gaseous AlH(iPr), name: hydrido(isopropyl)aluminium; G0W0@ωB97X-D3(BJ)//ωB97X-D3(BJ) (remark: not checked against measurements); E$_B$ of occupied level 1 (numbered from the HOMO, degenerate levels grouped): 7.5 eV; E$_B$ of occupied level 2 (numbered from the HOMO, degenerate levels grouped): 9.5 eV; E$_B$ of occupied level 3 (numbered from the HOMO, degenerate levels grouped): 10.0 eV; E$_B$ of occupied level 4 (numbered from the HOMO, degenerate levels grouped): 12.2 eV; E$_B$ of occupied level 5 (numbered from the HOMO, degenerate levels grouped): 12.2 eV; E$_B$ of occupied level 6 (numbered from the HOMO, degenerate levels grouped): 12.4 eV
gaseous IrI2, name: iridium diiodide; G0W0@ωB97X-D3(BJ)//ωB97X-D3(BJ) (remark: not checked against measurements); E$_B$ of occupied level 1 (numbered from the HOMO, degenerate levels grouped): 9.3 eV; E$_B$ of occupied level 2 (numbered from the HOMO, degenerate levels grouped): 9.3 eV; E$_B$ of occupied level 3 (numbered from the HOMO, degenerate levels grouped): 9.9 eV; E$_B$ of occupied level 4 (numbered from the HOMO, degenerate levels grouped): 9.9 eV; E$_B$ of occupied level 5 (numbered from the HOMO, degenerate levels grouped): 10.4 eV; E$_B$ of occupied level 6 (numbered from the HOMO, degenerate levels grouped): 10.6 eV
gaseous NiCl2(C2H4), name: dichloro(ethylene)nickel; G0W0@ωB97X-D3(BJ)//ωB97X-D3(BJ) (remark: not checked against measurements); E$_B$ of occupied level 1 (numbered from the HOMO, degenerate levels grouped): 10.5 eV; E$_B$ of occupied level 2 (numbered from the HOMO, degenerate levels grouped): 10.9 eV; E$_B$ of occupied level 3 (numbered from the HOMO, degenerate levels grouped): 11.0 eV; E$_B$ of occupied level 4 (numbered from the HOMO, degenerate levels grouped): 11.2 eV; E$_B$ of occupied level 5 (numbered from the HOMO, degenerate levels grouped): 11.3 eV; E$_B$ of occupied level 6 (numbered from the HOMO, degenerate levels grouped): 11.4 eV
gaseous CuCl(C2Me2), name: (2-butyne)chlorocopper; G0W0@ωB97X-D3(BJ)//ωB97X-D3(BJ) (remark: not checked against measurements); E$_B$ of occupied level 1 (numbered from the HOMO, degenerate levels grouped): 9.1 eV; E$_B$ of occupied level 2 (numbered from the HOMO, degenerate levels grouped): 9.4 eV; E$_B$ of occupied level 3 (numbered from the HOMO, degenerate levels grouped): 9.4 eV; E$_B$ of occupied level 4 (numbered from the HOMO, degenerate levels grouped): 10.3 eV; E$_B$ of occupied level 5 (numbered from the HOMO, degenerate levels grouped): 10.4 eV; E$_B$ of occupied level 6 (numbered from the HOMO, degenerate levels grouped): 10.6 eV